Calculated properties

compound; case; method; remark; result
Se substituted for the threefold-coordinated N of a dangling bond backed by three Al, near the Al₂O₃/Al₀.₂₅Ga₀.₇₅N(0001) interface; interface 2 (Al₂O₃ on N-polar Al₀.₂₅Ga₀.₇₅N(000-1)), 1.3 Å into the Al₀.₂₅Ga₀.₇₅N; DFT-r2SCAN; "one site in one model; a metastable level in HSE06; the carrier is trapped on other atoms nearby; the same calculation in HSE06 missed its lab check"; thermodynamic charge transition level ε(+1/0) referenced to the Al₀.₂₅Ga₀.₇₅N valence band maximum 0.12 eV
V_O–N pair near the SiO₂/Al₀.₂₅Ga₀.₇₅N heterointerface on the polar faces; 1.0 Å on the a-SiO₂ side of interface 1, Al₀.₂₅Ga₀.₇₅N(0001) metal face; DFT-HSE06; "one site in one model; one charge is only metastable; this method missed its lab check"; thermodynamic charge transition level ε(+3/+2) referenced to the Al₀.₂₅Ga₀.₇₅N valence band maximum -0.18 eV
N3≡Ga• + OH near the polar-face Si₃N₄/Al₀.₂₅Ga₀.₇₅N interface; 0.6 Å inside Al₀.₂₅Ga₀.₇₅N from interface 1, where its (0001) metal face meets Si₃N₄; TASK; "one site in one model; a metastable level in HSE06; the glass itself may hold the carrier; a lower structure may be missing; the passivant also bonds to other atoms; the carrier is trapped on other atoms nearby; its depth differs with its charge; the same calculation in HSE06 missed its lab check"; "thermodynamic charge transition level ε(+2/+1) referenced to the Al₀.₂₅Ga₀.₇₅N valence band maximum 0.28 eV; thermodynamic charge transition level ε(+2/0) referenced to the Al₀.₂₅Ga₀.₇₅N valence band maximum 0.28 eV; thermodynamic charge transition level ε(+1/0) referenced to the Al₀.₂₅Ga₀.₇₅N valence band maximum 0.28 eV"